monoclinic zirconia, Ca atom occupying a Zr lattice site next to interstitial H, charge 0, spin 1/2, about C1 symmetry, nucleus: Zr with 7 O at 2.09 to 2.17 Å, 2.09 Å from the atom with the most spin by PBEsol on HSE06 geometries (remark: this charge is never the stable one) → ⁹¹Zr nuclear quadrupole coupling constant (NQCC) -35.8 MHz, Voronoi spin population of the atom -0.014 electrons
ferroelectric orthorhombic hafnium oxide, Sc atom occupying a Hf lattice site next to a Ta atom occupying a Hf lattice site, charge +1, spin 1/2, about C1 symmetry, nucleus: Hf with 7 O at 2.03 to 2.26 Å, 2.24 Å from the atom with the most spin by PBEsol on HSE06 geometries (remark: the electron may be partly the host's own) → Voronoi spin population of the atom -0.007 electrons
(0001)-oriented wurtzite-type Al0.86B0.14N between N-terminated MoN(0001) electrodes at zero bias, 8 cation monolayers, ordered supercell with zigzag chains of the less abundant cation, NiAs-type MoN strained to match the film in-plane, atomically abrupt single-domain model, layers indexed from the P-tail interface by r²SCAN+rVV10 (remark: not checked against measurements; the electrode is strained by up to 6.4%; an electrode reconstructed) → LDOS at E_F (cation plane 7) 0.00010 per eV per cation, LDOS at E_F (cation plane 8) 0.00075 per eV per cation
single B atom inserted into amorphous WN, averaged over the simulated samples by r²SCAN on a learned potential's geometries (remark: one hop may have a higher saddle; an unconverged hop may be higher; a learned potential made the glass) → mean jump length along the easiest percolating path 1.2 angstrom